crystal & space group & theory & optical absorption coefficient for vertical transitions at a wavelength of 589 nm [per μm] & ideal solar conversion efficiency of a 0.5 micron thick PV cell without phonon-assisted absorption [%] \\
\hline
Ba6NpO8 & Fm-3m, No. 225 & r2SCAN shifted to the HSE06 gap & 0.00 & 9.8 \\
Cs4(O2)6Br & Im-3, No. 204 & r2SCAN shifted to the HSE06 gap & 0.00 & 21.8 \\
TiVCoAl & F-43m, No. 216 & r2SCAN shifted to the HSE06 gap & 62 & 15.8 \\
LaNiBi & F-43m, No. 216 & r2SCAN shifted to the HSE06 gap & 60 & 8.1 \\
KLaFeAmO6 & F-43m, No. 216 & r2SCAN+U shifted to the HSE06 gap & 0.00 & 5.2 \\
Ca3LaSb3 & P2_13, No. 198 & r2SCAN+rVV10 shifted to the HSE06 gap & 34 & 30.2 \\
YNi3Co4O12 & Im-3 & r2SCAN+U shifted to the HSE06 gap & 0.00 & 12.4 \\
TiCrFeGa & F-43m, No. 216 & r2SCAN shifted to the HSE06 gap & 5.0 & 8.8 \\
Ra2MnNpO6 & Fm-3m & r2SCAN+U shifted to the HSE06 gap & 0.00 & 8.5 \\
TiMnIrGe & F-43m, No. 216 & r2SCAN shifted to the HSE06 gap & 4.1 & 12.0 \\
cubic K2Sn2O3 & - & r2SCAN shifted to the HSE06 gap & 2.8 & 23.1 \\
Tl6CdI2Br6 & Fm-3m, No. 225 & r2SCAN shifted to the HSE06 gap with spin–orbit coupling & 0.00 & 9.5 \\
half-Heusler NbIrGe & F-43m & r2SCAN shifted to the HSE06 gap & 4.9 & 13.7 \\
CoFeRh4S8 & F-43m, No. 216 & r2SCAN shifted to the HSE06 gap & 44 & 27.5 \\
ZrCrRuAl & F-43m, No. 216 & r2SCAN shifted to the HSE06 gap & 53 & 22.1 \\
TaRuAs & F-43m, No. 216 & r2SCAN shifted to the HSE06 gap & 1.5 & 15.1 \\
NaCl-type MgTe & - & r2SCAN+rVV10 shifted to the HSE06 gap & 0.00 & 0.9 \\
Cs2PuI6 & Fm-3m, No. 225 & r2SCAN+rVV10 shifted to the HSE06 gap & 13 & 29.2 \\
Cs3NbPo4 & I-43m & r2SCAN shifted to the HSE06 gap with spin–orbit coupling & 20 & 32.5 \\
Ho2MgSe4 & Fd-3m & r2SCAN+rVV10 shifted to the HSE06 gap & 0.00 & 4.7 \\
cubic RuSe2 & - & r2SCAN shifted to the HSE06 gap & 1.8 & 19.8 \\
RbPaS3 & Pm-3m & r2SCAN+rVV10 shifted to the HSE06 gap & 0.00 & 19.9 \\
half-Heusler TiNiGe & F-43m, No. 216 & r2SCAN shifted to the HSE06 gap & 58 & 9.1 \\
LiNbRuSn & F-43m, No. 216 & r2SCAN shifted to the HSE06 gap & 73 & 13.5 \\